Simulation summary

crystal, space group, case, functional, remark, result
amorphous In-Ga-Zn oxide (In:Ga:Zn = 1:3:6), -, "In atom (bonded to 5 O; 3.33 Å from the defect) (the higher in shift of 2 such) at an O vacancy holding one H (charge -1; as H on metal; the missing O was bonded to 2 In, 1 Ga and 1 Zn; nearest metals In at 2.0 Å, Zn at 2.0 Å, Ga at 2.5 Å, In at 2.6 Å and Zn at 3.1 Å)", r2SCAN, "not checked against measurements; a learned potential made the glass; the structure isn't a minimum in HSE06; metals trap two of the electrons, and in HSE06 such forms are almost never as stable as charge +1; includes a lasting rearrangement of the glass; without the cell's charged background, about 0.2 eV higher per unit of positive charge; with the core hole its sign may differ", initial-state In 1s core-level shift (CLS) from the mean In binding energy in the defect-free film -0.01 eV; initial-state ΔBE(In 1s) vs. the same atom without the defect 0.04 eV
nonpolar orthorhombic Pbcn HfO2 co-doped with 6.25% Y on the cation sublattice and 3.12% F on the anion sublattice, -, "zero pressure, one Hf30Y2O62F2 SQS", r2SCAN, not checked against measurements, "min(apc, bpc, cpc) 4.932 Å; intermediate pseudocubic lattice parameter 5.241 Å; longest pseudocubic lattice constant 5.744 Å"
perovskite KNbO3, -, "stress-free, space group R3m, pseudocubic axes a ≤ b ≤ c", PBEsol on r2SCAN+rVV10 geometries, not checked against measurements; one mode may be slightly unstable, average a-axis dynamical effective charge of potassium 1.16 e; average Born dynamical charge of K along b 1.16 e; average dynamical effective charge of potassium in the c direction 1.16 e; average a-axis dynamical effective charge of niobium 7.98 e; average Born dynamical charge of Nb along b 7.98 e; average dynamical effective charge of niobium in the c direction 7.98 e
gas-phase dissociation Ge(tBu)Cl3⁺ → GeCl3⁺ + tBu, -, -, ωB97M-V//ωB97X-D3(BJ), not checked against measurements, energy of dissociation at 0 K 2.17 eV
bond scission of adsorbed MoO2(C2H5)I that gives MoO2(C2H4)I* and H* on molybdenum (110), -, -, RPBE//rev-vdW-DF2, -, "forward barrier Ea,fwd, referenced to the adsorbed reactant 0.84 eV"
"model Ru native oxide: disordered RuO2 overlayer on Ru(0001), 3.8 OH per nm²", -, "reaction O-H* + Ru(tmm)(CO)3 → O-Ru(CO)3(tmm·H)* (Ru(tmm)(CO)3 = tricarbonyl(trimethylenemethane)ruthenium), 1.57 nm² slab cell, gas phase at 10 Pa", transition-state theory on optB88-vdW//r2SCAN+rVV10, r2SCAN+rVV10 missed its lab check on sticking probabilities; a lower path may exist; its electronic state is in doubt; one patch of a glass that a learned potential made, log10 of the reverse rate constant in s⁻¹ at 250 °C 1.7
aqueous speciation reaction [SnF2(OH)2(H2O)2] + HF = [SnF3(OH)(H2O)2] + H2O, -, -, r2SCAN-D4/SMD//B3LYP-D4 with 12 explicit outer waters, "not checked against measurements, and ωB97M-V/SMD's mean absolute error on binding constants is 1.8 log units", log K at 25 °C 2.9
neutral Ge atom interacting with a neutral Mo atom in vacuum, -, "lowest-lying state found, taken as positive with the positive pole at Mo", scalar-relativistic r2SCAN, -, electric dipole moment μ(r = 0.3 Å) -1.80 D; electric dipole moment μ(r = 0.35 Å) -1.25 D; electric dipole moment μ(r = 0.4 Å) 1.58 D; electric dipole moment μ(r = 0.45 Å) -0.45 D; electric dipole moment μ(r = 0.5 Å) 5.13 D; electric dipole moment μ(r = 0.6 Å) 3.79 D
"initially bare amorphous HfO2, after adsorbing 7.5 HCl per nm²", -, 1.20 nm² cell, r2SCAN+rVV10, "a rebuilt layer, which a real surface needn't reach; one patch of a glass that a learned potential made", broken backbonds per supercell 9
amorphous Al2O3 with 7.2 OH/nm², -, "reaction O-H* + SiMe2(NMe2)2 → O-SiMe2(NMe2)* + HNMe2 (SiMe2(NMe2)2 = bis(dimethylamino)dimethylsilane), A = 1.11 nm² per cell", ωB97M-V//r2SCAN+rVV10, r2SCAN+rVV10 missed its lab check on barriers; a higher saddle may lie on the way; one patch of a glass that a learned potential made; the slab has a lower form, activation barrier from the adsorbed state 1.01 eV; apparent activation energy relative to the separated reactants -0.51 eV
"Pca2₁ Hf0.5Zr0.5O2 with 9.38% Mg on cation sites, compensated by vacancies on 4.69% of O sites", -, "zero pressure, one Zr15Hf14Mg3O61 SQS", LDA, "not checked against measurements; the cell is held, and may deform if free", mean electronic dielectric constant 5.10
"thermal ALD of Rh on Rh(211) from Rh(CH2CHCH2)3, then HCOOH", -, "doses: 10 Pa for 2 s then 100 Pa for 10 s, with 5 s purges", a mean-field microkinetic model on r2SCAN+rVV10//rev-vdW-DF2 (worse than guessing on published processes), "this model missed its lab check; every site acts as a step edge in the model; the precursor already loosens a ligand as it lands; the model has no sink for the precursor's carbon, so any that stays limits growth; no sign that the precursor is stable; the slab's lower magnetic state isn't used", "highest temperature of the ALD window, scanned from 50 to 400 °C 400 °C"
SiO2/Si3N4 interface, -, N atom (bonded to 3 Si at 1.69 to 1.75 Å; 2.7 Å from the defect's centre; 6.5 Å into the amorphous Si3N4 from the interface) at an N vacancy (charge -2; spin moment 1 μB; 4.6 Å into the amorphous Si3N4 from the interface) in a stack, HSE06 ΔSCF, atoms' shifts narrowly missed their lab check; one small model of the interface; the mean of any spin-split line; atoms move off their sites, ΔEB(N 1s) referenced to the average line position inside the a-Si3N4 layer without the defect -1.98 eV
reactant complex of the gas-phase abstraction Ir(EtCp)(chd) + OH → Ir(cyclo[C(CH2CH2)CHCHCHCH])(chd) + H2O, -, "doublet; chd: 1,3-cyclohexadiene", ωB97X-D3(BJ), -, length of the C–H bond that is cleaved in the reaction 1.10 Å; C–H Mayer BO (bond cleaved in the reaction) 0.97; O–H separation for the bond created by the reaction 2.49 Å; Mayer bond index of the O-H bond that the reaction creates 0.00
gaseous ReO2Cl⁺, -, "doublet, cation of: chlorodioxorhenium", ωB97X-D3(BJ), -, distance between the central Re atom and a coordinating O atom 1.654 Å; r(Re-Cl) 2.161 Å; θ_Cl-Re-O 116 deg; angle O-Re-O 110 deg
ZrSi2, Cmcm, "H substituting for Si in an off-center position, Si site, Wyckoff 4c, nearest neighbor Si, dNN = 2.39 Å", r2SCAN, another form has nearly the same energy, defect relaxation volume (216-site supercell) -4.2 Å³; d_min(defect–Zr) 2.04 Å; off-centre displacement of the H defect atom from its site 1.00 Å; Bader charge on the H point-defect atom -0.50 e
a Si dangling bond (backed by three C) with added H near the interface of SiO2 on the polar faces of 4H-SiC (model 2), -, "0.8 Å into the 4H-SiC from interface 1, the Si face, (0001), of 4H-SiC against SiO2", r2SCAN, one site in one model; a lower structure may be missing; the same calculation in HSE06 missed its lab check, energy change on passivation with the atomic chemical potential set by H2 molecules and the Fermi level at the center of the 4H-SiC bandgap (negative if energy is released) -1.44 eV
"silicon incorporated on aluminum sites at the Σ9 symmetric tilt GB (plane (221), rotation axis [1-10]) in CsCl-type RuAl", -, solute coverage of 1.25 nm⁻², PBEsol, not checked against measurements, segregation energy from the same sort of site in bulk RuAl (negative if bound) at the most stable site -0.30 eV
gaseous CuCl(CNMe), -, name: chloro(methyl isocyanide)copper, binary-encounter-Bethe (BEB) theory on Hartree-Fock orbitals with an ωB97M-V threshold, not checked against measurements; its ionization threshold is unsure; Hartree-Fock's electronic state may differ from DFT's, 70 eV total electron ionisation (EI) cross-section 11.6 Å²; 100 eV total electron ionisation (EI) cross-section 11.7 Å²; 200 eV total electron ionisation (EI) cross-section 10.1 Å²; 500 eV total electron ionisation (EI) cross-section 6.48 Å²; 1000 eV total electron ionisation (EI) cross-section 4.11 Å²
α-quartz SiO2, -, "Sb substituting for Si, charge +1, atom: Si with 4 O at 1.60 to 1.67 Å, 3.2 Å from the defect", PBEsol ΔSCF on r2SCAN geometries, such values missed their lab check; the frozen core may make Si's shifts 10 to 20% too large, Si 2p BE shift vs. pristine crystal 0.99 eV
HF* dissociation to F* and H* on Ru/Si-terminated RuSi(110) (CsCl structure), -, -, optB88-vdW//rev-vdW-DF2, not checked against measurements, "reaction energy E_rxn, non-interacting separate adsorbates -0.99 eV"
gas-phase dissociative ionization e⁻ + BMe2(OEt) → BMe2⁺ + OEt + 2 e⁻, -, -, r2SCAN-D4//ωB97X-D3(BJ), not checked against measurements; a structure keeps a stray imaginary mode, thermochemical reaction threshold ΔE(0 K) 11.56 eV
amorphous TiO2 with 4.1 OH/nm², -, "MoCl5 adsorbed on a full inhibitor layer of 3-hexyne (bound by hexyne + H* → C6H11*; 2.7 per nm²), A = 1.46 nm² per cell", transition-state theory on HSE06-D3(BJ)//r2SCAN+rVV10, not checked against measurements; one patch of a glass that a learned potential made; with estimated vibrations, Arrhenius desorption activation energy of the intact molecule at 400 °C 1.21 eV; base-10 logarithm of the rate constant for desorption of the intact molecule in s⁻¹ at 250 °C 6.8; base-10 logarithm of the rate constant for desorption of the intact molecule in s⁻¹ at 400 °C 9.5; base-10 logarithm of the rate constant for desorption of the intact molecule in s⁻¹ at 550 °C 11.1
ReCoB, Pnma, "DFT-r2SCAN optimised structure, b0 < a0 < c0", HSE06, -, areal ballistic conductance for transport normal to the (111) plane 0.570 ×10¹⁵ S/m²